DFT results

| crystal | method | remark | dielectric constant κ (static) |
|---|---|---|---|
| amorphous In76Zn24 oxide | r2SCAN | a learned potential made the glass | 15.6 |
| glassy 54.6GeO2·22.7TiO2·3.1Nb2O5·19.6TeO2 | r2SCAN | a learned potential made the glass | 11.3 |
| glassy 92SiO2·8CaO | r2SCAN | a learned potential made the glass | 4.73 |
| glassy 68.2ZrO2·15.6Ta2O5·16.2HfO2 | r2SCAN | a learned potential made the glass | 22.5 |